| compound | space group | system | method | result |
|---|---|---|---|---|
| tetragonal Nb6Fe16Al4Si3 | I4/mmm | - | r2SCAN | volume 13 Å³/atom |
| rhombohedral Cs3Sb7 | R3m | - | HSEsol | formation energy -0.3 eV/atom |
| monoclinic SrSiOS2 | Cm | - | HSE06 | calculated band gap 5.0 eV |
| hexagonal LaAuIn | P-6m2 | - | r2SCAN | bulk modulus 71 GPa |
| tetragonal SrCaMn2Ge2 | P4mm | - | r2SCAN | spin polarisation of a current along its best direction 0.0 %; largest altermagnetic splitting 0.00 eV; mean altermagnetic splitting 0.000 eV; lead of the best altermagnetic order over the best other -1.2 meV per magnetic atom |
| Cs3Mo2Br9 | R3m | - | r²SCAN+U+rVV10 | magnetic moment 0.0 μB/atom |
| rhombohedral PdAlO2 | R-3m | - | r2SCAN | magnetic moment 0.0 μB/atom |
| Li2ZrN2 | P-3m1 | gap: HSE06 | the Bethe-Salpeter equation (on r²SCAN's bands, from HSE06's gap) | photon energy of the first bright exciton (counted from HSE06's gap) 3.33 eV |